## Zr$_{3}$RhGa$_{5}$ (space group P31m, #157), neutral $\mathrm{Ga_{Zr}}$ center, 27-atom simulation cell, with respect to the elemental phases
HSE06 results
remark: doubtful: it includes the strain energy of another functional's geometry
formation energy: 2.20 eV

## TaNi$_{2}$Al$_{3}$ (space group P4/mmm, #123), neutral $\mathrm{Al_{i}}$ center, supercell of 24 atoms
r2SCAN results
remark: doubtful: a label or description may not fit the structure that was computed
N(E) within ~0.4 eV of E$_{F}$: 0.297 states/eV per atom

## ordered InAs$_{0.2}$Sb$_{0.8}$ (space group I-4, #82)
r2SCAN results
length of lattice vector a: 10.21 Å
lattice constant c: 6.499 Å

## ordered SrTa$_{0.5}$Nb$_{0.5}$O$_{3}$ (space group Fm-3m, #225)
HSE06 results
N(E) within ~0.4 eV of E$_{F}$: 0.221 states/eV per atom

## VHf$_{2}$TaC$_{4}$ (space group R-3m, #166), $\mathrm{Zr_{Hf}}$ center, 1 out of 8
PBEsol results
substitution energy: 0.15 eV

## Sc$_{5}$Si$_{3}$(101) surface (space group I4/mcm, #140), 4.8 Å thick layer
r2SCAN results
average nearest-neighbor distance: 2.680 Å
distance between the top and bottom atomic planes of the slab: 3.616 Å
closest atom–atom distance: 2.531 Å

## Sn3Si4Ge7 (space group Imm2), neutral Ge-on-Si antisite (site 1 of 4), 28-atom cell
r2SCAN results
computed ε(lowest unoccupied) − ε(highest occupied): 0.166 eV

## ordered Hf$_{0.375}$Zr$_{0.625}$N (space group P-1, #2)
r2SCAN results
N(E) within ~0.4 eV of E$_{F}$: 0.300 states/eV per atom

## LiC2HO2 (space group P-1)
HISS results
computed minimum direct band gap: 5.528 eV

## Fe2Si (space group P-3m1)
PBEsol+DMFT results
largest long-lived d-shell local moment in the paramagnetic state: 2.295 μ_B
max. d-shell μ$_{inst}$: 2.569 μ_B

## Sr$_{2}$Ag$_{2}$ZrSe$_{3}$S$_{2}$ (space group C2/m, #12)
SevenNet-0+D3(BJ) (machine-learned potential) results
V/N: 23.6 A^3/atom

## Fe$_{4}$RuSi$_{7}$ (space group Amm2, #38), two widely spaced dopants
SCAN results
N(E) within ~0.4 eV of E$_{F}$: 0.539 states/eV per atom

## RhNi$_{2}$Zn$_{3}$ (space group P4/mmm, #123)
MACE-MPA-0 (machine-learned potential) results
elastic constant C$_{44}$: 94.73 GPa
Poisson's ratio (Hill): 0.332

## Zr$_{4}$GaC$_{2}$ (space group Cmcm, #63)
rev-vdW-DF2 results
N(E) within ~0.4 eV of E$_{F}$: 0.518 states/eV per atom

## MgCdGe (space group F-43m, #216)
HSE06 results
remark: doubtful: it includes the strain energy of another functional's geometry
formation energy referenced to the Fm-3m phases of Mg$_{2}$Ge and Cd$_{2}$Ge: -17.62 meV atom⁻¹

## Mg$_{3}$Au (space group P31m, #157), $\mathrm{Ag_{Au}}$ center, 1 out of 18
PBEsol results
N(E) within ~0.4 eV of E$_{F}$: 0.292 states/eV per atom

## SnPt$_{3}$S$_{4}$Se$_{4}$ (space group P-3m1, #164), $\mathrm{Cl_{S}}$ center (site 1 of 2), 1 out of 16
r2SCAN+D3(BJ) results
substitution energy: 0.69 eV

## Ag$_{3}$Br$_{2}$Cl$_{3}$ (space group Cm, #8)
r2SCAN results
crystal density: 4.782 g/cm3
average nearest-neighbor distance: 2.497 Å
length of lattice vector a: 11.50 Å
b-axis lattice constant: 6.196 Å
lattice constant c: 8.036 Å
β (conventional cell): 134.3 degrees

## BeCdSSe(11-20) surface (space group P3m1, #156), 5.7 Å thick layer
HISS results
computed minimum direct band gap: 3.521 eV

## ordered LaP$_{0.2}$Sb$_{0.8}$(110) surface (space group I4/mmm, #139), 12.7 Å thick layer
vdW-DF2 results
remark: doubtful: it includes the strain energy of another functional's geometry
surface formation energy: 0.48 J m-2

## MgPtPdAg (space group Pmmm, #47)
LDA results
N(E) within ~0.4 eV of E$_{F}$: 0.418 states/eV per atom

## ScZr$_{8}$ (space group P6/mmm, #191)
PET-MAD-S 1.6 (machine-learned potential) results
K$_{0}$: 84 GPa

## anti-NiAs-type rhodium monoboride, neutral $\mathrm{V_{Rh}}$ center, 32-atom simulation cell, B-rich chemical potentials
r2SCAN results
formation energy: 2.12 eV

## MnFe$_{3}$Co (space group Cm, #8)
HSE06 results
N(E) within ~0.2 eV of E$_{F}$: 0.240 states/eV per atom
spin polarization near the Fermi level: -19.07 %
maximum local spin moment: 3.608 μ_B